According to PBEsol, the (100) facet of Ni2InSn2 [Pmmn] (8.8 Å thick film) has a work function φ of 4.4 eV.
At the r2SCAN level, the (110) facet of Ca5Mg [P4/mmm] (8.4 Å thick film) shows a work function φ of 2.9 eV.
According to r2SCAN, the (110) facet of Ti3Fe2Pd [P4/mmm] (10.1 Å thick film) has a work function φ of 4.3 eV.
According to r²SCAN+rVV10, Ta substituting for Nb in a sheet of NbAsSe5 (1 in 4) (remark: doubtful: the k-mesh, or the interpolation on it, may be too coarse) has a work function φ of 4.8 eV.
According to WC, the (010) facet of Ni3AgSn3 [Cm] (6.1 Å thick film) has a work function φ of 4.3 eV.
According to HSE06, the (101) facet of Ba5Ag [P4/mmm] (8.1 Å thick film) has a work function φ of 2.3 eV.
According to mBEEF, a 2D slab of TaWS3Te [Cm] (2L) (remark: doubtful) has a work function φ of 6.0 eV.
According to HSE06, the (10-10) facet of V5Cr [P6_3/mmc] (8.5 Å thick film) has a work function φ of 4.1 eV.
According to rev-vdW-DF2, the (11-20) facet of SrCaAu2Ga2 [P-3m1] (9.1 Å thick film) has a work function φ of 3.5 eV.
At the v2-sregTM level, a (11-20) thin film of SrAgCu (film thickness ~11 Å) shows a work function φ of 3.2 eV.
At the PBEsol level, a neutral Rh-on-Mn antisite in a sheet of RhMn3Te8 (36-atom cell) shows a work function φ of 4.7 eV.
At the HSE06 level, the (11-20) surface of BaLaZn2Si2 [P-3m1] (4.2 Å film) shows a work function φ of 2.5 eV.
According to HSE06, the (110) facet of Mn5Fe2Ni3 [Cmmm] (6.9 Å thick film) (remark: doubtful) has a work function φ of 3.9 eV.
According to PBEsol, the (110) facet of RhAl8 [I4/mmm] (11.9 Å thick film) has a work function φ of 4.6 eV.
At the HSE06 level, a (101) thin film of Zr6C2N (approximately 10 Å in thickness, {301}-oriented in the parent tetragonal frame, boron in place of the outermost carbon) shows a work function φ of 3.4 eV.
According to r2SCAN, the (10-10) facet of UIrAl [P-62m] (11.8 Å thick film) has a work function φ of 3.1 eV.